Simulation summary

- the aqueous oxidation of the Ge-Si bond of Ge(OH)-Si at a corner of a ten-atom cage cut from silicon and capped with H, as on a (111) face, with Si elsewhere (a cluster model of SiGe) by H2O2, 3 further explicit waters, etchant at 1 mol/L, multistep oxidation: r²SCAN-D4/SMD//B3LYP-D4 (remark: this method missed its lab check) ΔG of the product complex vs. separated reactants (25 °C) -403.0 kJ mol⁻¹
- the aqueous cleavage of the Zr-O bond of Zr(OSiH3)2(OH)-OSiH3 (a cluster model of a silicate of Zr) by HCl, 3 further explicit waters, etchant at 1 mol/L, its parts already together, a path on which the metal first binds the new group: PBE0-D3(BJ)/SMD//B3LYP-D4 (remark: this method missed its lab check; includes the metal's uptake of water; the metal may hold too few waters; forms with a further bridge, which can be much lower, were left out) ΔG of the product complex vs. separated reactants (25 °C) -28.0 kJ mol⁻¹
- Zr–N bond scission in ZrF3-NH2 (oxidized Zr nitride surface cluster) by aqueous H2O2 with retention of the O–O bond, 1 M etchant, 3 more waters treated explicitly, bond from the metal to the incoming group forms first: ωB97M-V/SMD//B3LYP-D4 (remark: this method missed its lab check; includes the metal's uptake of water; the metal may hold too few waters) ΔG of the product complex vs. separated reactants (25 °C) -166.3 kJ mol⁻¹
- B-N bond hydrolysis of B(NH2)(OH)-NHB(NH2)2 (BN cluster model) in water with H3PO4 assistance, 3 extra explicit H2O, [etchant] = 1 M, associative pathway: LC-ωPBE-D3(BJ)/SMD//B3LYP-D4 (remark: this method missed its lab check) ΔG of the product complex vs. separated reactants (25 °C) -64.1 kJ mol⁻¹
- the aqueous cleavage of the Si-O bond of Si(OSiH3)2F-OSiH3 (a cluster model of SiO2) by H3PO4 with H3O⁺, 3 further explicit waters, etchant at 1 mol/L, its parts already together, associative path: r²SCAN-D4/SMD//B3LYP-D4 (remark: this method missed its lab check) ΔG of the product complex vs. separated reactants (25 °C) 43.3 kJ mol⁻¹
- the aqueous cleavage of the Si-O bond of Si(OH)3-OH by HF with H3O⁺, 3 further explicit waters, etchant at 1 mol/L, its parts already together, associative path: r²SCAN-D4/SMD//B3LYP-D4 (remark: this method missed its lab check) ΔG of the product complex vs. separated reactants (25 °C) -8.2 kJ mol⁻¹
- breaking of the Ti-O bond in a cluster model of TiO2, Ti(OH)3-OTi(OH)3, on reaction with HF2⁻ in the aqueous phase, no additional explicit waters, 1 M etchant, path with the incoming group binding the metal first: LC-ωPBE-D3(BJ)/SMD//B3LYP-D4 (remark: this method missed its lab check; includes the metal's uptake of water; the metal may hold too few waters; with so few waters the separated reactants lie too high, so the etchant seems too reactive; forms with a further bridge, which can be much lower, were left out) ΔG of the product complex vs. separated reactants (25 °C) -30.2 kJ mol⁻¹
- F⁻-mediated splitting of Al(NH2)2(NH3)-NHAl(NH2)2(NH3) (AlN model cluster) at its Al–N bond under aqueous conditions, 1 M etchant, 3 more waters treated explicitly, bond from the metal to the incoming group forms first: LC-ωPBE-D3(BJ)/SMD//B3LYP-D4 (remark: this method missed its lab check; includes the metal's uptake of water; the metal may hold too few waters; forms with a further bridge, which can be much lower, were left out) ΔG of the product complex vs. separated reactants (25 °C) -122.2 kJ mol⁻¹
- aqueous cleavage of the Ge-Ge bond of Ge(OGeH3)3-GeH3 (a cluster model of germanium under its native oxide) by HF, 3 extra explicit H2O, [etchant] = 1 M, associative pathway: ωB97M-V/C-PCM//B3LYP-D4 (remark: this method missed its lab check) ΔG of the product complex vs. separated reactants (25 °C) 6.8 kJ mol⁻¹
- cleavage of the Al–N bond by H3PO4 in water for the AlCl2(H2O)-NH2 cluster model of AlN, 1 M etchant, 3 more waters treated explicitly, bond from the metal to the incoming group forms first: ωB97M-V/SMD//B3LYP-D4 (remark: this method missed its lab check; includes the metal's uptake of water; the metal may hold too few waters) ΔG of the product complex vs. separated reactants (25 °C) -46.8 kJ mol⁻¹